Calculated properties

## Pb5S3Se2 [R-3m], under uniaxial strain of -1.5% in the [0001] direction
HSE06 results
theoretical smallest direct gap: 0.765 eV
strain energy per atom: 1.062 meV atom⁻¹
stress along the uniaxial loading direction (positive for tension): -0.805 GPa

## Ba4N2HI [R-3m], +0.75% uniaxial strain along [0001]
r2SCANh results
theoretical smallest direct gap: 2.041 eV